Calculated properties

Formula & Space group & Case & Method & Remark & Result \\
\hline
NiCu$_{7}$ & Fm$\bar{3}$m & - & DFT-r2SCAN & - & CIELAB a* − b* -7.5 \\
NaIn$_{5}$S$_{8}$ & R$\bar{3}$m & (10$\bar{1}$1) surface plane & r2SCAN+rVV10 & - & surface energy γ 0.3 J/m2 \\
Ti$_{4}$NbC$_{4}$ & C2/m & (31$\bar{2}$) surface plane & the study of adsorption in BEEF-vdW (on RPBE's structures) & - & standard deviation of the oxygen adsorption energy over the BEEF-vdW ensemble 0.48 eV \\
La$_{2}$Mn$_{3}$IrSi$_{4}$ & P$\bar{4}$m2 & - & DFT-r2SCAN & - & shear modulus 69 GPa; Young's modulus 168 GPa \\
AlVO$_{3}$ & R$\bar{3}$ & - & DFT-r2SCAN & the magnetic order is undecided & magnetic moment per atom 0.0 μ_B/atom \\
NbIr2 & I41/amd & (114) surface & DFT-r2SCAN & - & surface energy γ 2.7 J/m2 \\
Dy2ZrN3 & P-3m1 & - & DFT-r2SCAN & - & r2SCAN resistivity of a square wire of width 8 nm at room temperature, including any spin-orbit correction 35.6 μΩ-cm; electron transport relaxation time τ$_{tr}$ at room temperature (Drude model, r2SCAN, incl. any SOC correction) 10.4 fs; phonon-limited resistivity at 77 K from the Ziman formula (r2SCAN, including any spin-orbit correction) 1.42 μΩ-cm; unscreened free-carrier plasma energy (r2SCAN meta-GGA, any SOC correction included) 4.87 eV; r2SCAN phonon-limited temperature coefficient of resistivity α at room temperature with any correction for spin-orbit coupling 0.460 % per K; resistivity anisotropy ρ$_{max}$/ρ$_{min}$ 1.58 \\
SnW2O8 & P2/c & - & DFT-HSE06 & - & HSE06 BTE lattice thermal conductivity κ$_{L}$ in the best-conducting direction at room temperature 10.68 W m-1 K-1 \\
Hf$_{3}$Zn$_{3}$N & Fd$\bar{3}$m & - & DFT-r2SCAN & - & B$_{0}$ 150 GPa \\
Ba4Ag3Mn2O4Se4 & Ibam & - & DFT-r2SCAN & the magnetic order is undecided & magnetic moment per atom 0.0 μ_B/atom \\
Cu4HfTe4 & P-43m & - & DFT-HSE06 & - & theoretical VBM–CBM gap 2.2 eV \\
K$_{2}$CdO$_{2}$ & Pbcn & - & DD-r2SCANH with spin-orbit coupling & - & theoretical VBM–CBM gap 4.1 eV \\